First-principles data

transition-state theory on rev-vdW-DF2//r²SCAN+rVV10 run on bare TiN(100) surface, bis(tert-butylimido)bis(dimethylamido)molybdenum adsorbed on a full inhibitor layer of 3-hexyne (bound by hexyne → C6H9* + ½ H2; 2.8 per nm²), less one molecule per cell,, surface cell area 1.78 nm² (remark: not checked against measurements; with estimated vibrations) finished: Arrhenius activation energy of molecular desorption (250 °C) = 0.79 eV, log10 of the rate constant of molecular desorption in s⁻¹ (150 °C) = 10.3, log10 of the rate constant of molecular desorption in s⁻¹ (250 °C) = 12.1
transition-state theory on ωB97M-V//r²SCAN+rVV10 run on amorphous SiO₂ with 4.1×10¹⁴ OH/cm², (ethylcyclopentadienyl)(pyrrolyl)ruthenium adsorbed on a full inhibitor layer of acetic acid (bound by AcOH + OH* → C2H3O2* + H2O; 3.4 per nm²), surface cell area 1.45 nm² (remark: not checked against measurements; one patch of a glass that a learned potential made; the slab has a lower form; with estimated vibrations) finished: Arrhenius activation energy of molecular desorption (250 °C) = 0.74 eV, log10 of the rate constant of molecular desorption in s⁻¹ (150 °C) = 9.1, log10 of the rate constant of molecular desorption in s⁻¹ (250 °C) = 10.8, log10 of the rate constant of molecular desorption in s⁻¹ (350 °C) = 11.9
transition-state theory on optB88-vdW//r²SCAN+rVV10 run on clean (0001) facet of Ru, RuO4 adsorbed on a full inhibitor layer of ethanethiol (bound by EtSH → C2H5S* + ½ H2; 6.3 per nm²), surface cell area 1.57 nm² (remark: not checked against measurements; each molecule is taken to wait as the bound ion; it binds more strongly between the inhibitors; the adsorbed precursor is ionized, so this holds only at about one per cell; with estimated vibrations) finished: Arrhenius activation energy of molecular desorption (250 °C) = 1.04 eV, log10 of the rate constant of molecular desorption in s⁻¹ (150 °C) = 2.9, log10 of the rate constant of molecular desorption in s⁻¹ (250 °C) = 5.3, log10 of the rate constant of molecular desorption in s⁻¹ (350 °C) = 6.9
transition-state theory on optB88-vdW//r²SCAN+rVV10 run on amorphous Si3N4 with 4.3 NH2 and 4.3 NH per nm², MoCl5 adsorbed on a full inhibitor layer of HCOOH (bound by HCOOH + NH2* → CHO2* + NH3; 4.3 per nm²), less one molecule per cell,, 1.16 nm² cell (remark: not checked against measurements; one patch of a glass that a learned potential made; the slab has a lower form; with estimated vibrations) finished: Arrhenius activation energy of molecular desorption (400 °C) = 1.34 eV, log10 of the rate constant of molecular desorption in s⁻¹ (250 °C) = 4.7, log10 of the rate constant of molecular desorption in s⁻¹ (400 °C) = 7.6, log10 of the rate constant of molecular desorption in s⁻¹ (550 °C) = 9.4
transition-state theory on r²SCAN+rVV10 run on clean (110) facet of W, tetrakis(dimethylamido)zirconium adsorbed on a full inhibitor layer of aniline (bound by aniline → C6H6N* + ½ H2; 2.0 per nm²), surface cell area 1.48 nm² (remark: not checked against measurements; its electronic state is in doubt; with estimated vibrations) finished: Arrhenius activation energy of molecular desorption (250 °C) = 0.91 eV, log10 of the prefactor of molecular desorption in s⁻¹ (250 °C) = 19.0, log10 of the rate constant of molecular desorption in s⁻¹ (150 °C) = 8.1, log10 of the rate constant of molecular desorption in s⁻¹ (250 °C) = 10.2, log10 of the rate constant of molecular desorption in s⁻¹ (350 °C) = 11.6
transition-state theory on r²SCAN+rVV10 run on amorphous Al₂O₃ with 7.2×10¹⁴ OH/cm², HfCl4 adsorbed on a full inhibitor layer of acetic acid (bound by AcOH + OH* → C2H3O2* + H2O; 5.4 per nm²), surface cell area 1.11 nm² (remark: not checked against measurements; one patch of a glass that a learned potential made; the reference layer relaxed to a lower form; the slab has a lower form; with estimated vibrations) finished: Arrhenius activation energy of molecular desorption (250 °C) = 1.80 eV, log10 of the prefactor of molecular desorption in s⁻¹ (250 °C) = 18.7, log10 of the rate constant of molecular desorption in s⁻¹ (150 °C) = -2.7, log10 of the rate constant of molecular desorption in s⁻¹ (250 °C) = 1.4, log10 of the rate constant of molecular desorption in s⁻¹ (350 °C) = 4.2
transition-state theory on HSE06-D3(BJ)//r²SCAN+rVV10 run on amorphous HfO₂ with 6.7×10¹⁴ OH/cm², bis(cyclopentadienyl)dimethylhafnium adsorbed on a full inhibitor layer of acetylacetone (enol) (bound by Hacac + OH* → C5H7O2* + H2O; 3.3 per nm²), less one molecule per cell,, surface cell area 1.19 nm² (remark: not checked against measurements; one patch of a glass that a learned potential made; with estimated vibrations) finished: Arrhenius activation energy of molecular desorption (250 °C) = 0.58 eV, log10 of the rate constant of molecular desorption in s⁻¹ (150 °C) = 10.9, log10 of the rate constant of molecular desorption in s⁻¹ (250 °C) = 12.2, log10 of the rate constant of molecular desorption in s⁻¹ (350 °C) = 13.1
transition-state theory on optB88-vdW//r²SCAN+rVV10 run on clean (110) facet of Mo, Mo(CO)6 adsorbed on a full inhibitor layer of butanoic acid (bound by nPrCOOH → C4H7O* + O* + ½ H2; 3.9 per nm²), surface cell area 1.54 nm² (remark: not checked against measurements; with estimated vibrations) finished: Arrhenius activation energy of molecular desorption (250 °C) = 0.51 eV, log10 of the rate constant of molecular desorption in s⁻¹ (150 °C) = 10.3, log10 of the rate constant of molecular desorption in s⁻¹ (250 °C) = 11.5, log10 of the rate constant of molecular desorption in s⁻¹ (350 °C) = 12.3
transition-state theory on HSE06-D3(BJ)//r²SCAN+rVV10 run on Cu2O(100) with 5.6 bridging OH per nm² (a model of copper's native oxide), tricarbonyl(trimethylenemethane)ruthenium adsorbed on a full inhibitor layer of butylphosphonic acid (bound by BuPO3H2 + OH* → PC4H10O3* + H2O; 5.6 per nm²), less one molecule per cell,, 1.43 nm² cell (remark: not checked against measurements; the reference layer relaxed to a lower form; with estimated vibrations) finished: Arrhenius activation energy of molecular desorption (250 °C) = 0.49 eV, log10 of the rate constant of molecular desorption in s⁻¹ (150 °C) = 11.7, log10 of the rate constant of molecular desorption in s⁻¹ (250 °C) = 12.8
transition-state theory on rev-vdW-DF2//r²SCAN+rVV10 run on clean (111) facet of Cu, RuO4 adsorbed on a full inhibitor layer of butylamine (bound by BuNH2 → C4H10N* + ½ H2; 6.1 per nm²), less one molecule per cell,, surface cell area 1.48 nm² (remark: not checked against measurements; with estimated vibrations) finished: Arrhenius activation energy of molecular desorption (250 °C) = 2.61 eV, log10 of the rate constant of molecular desorption in s⁻¹ (150 °C) = -14.0, log10 of the rate constant of molecular desorption in s⁻¹ (250 °C) = -8.1, log10 of the rate constant of molecular desorption in s⁻¹ (350 °C) = -4.1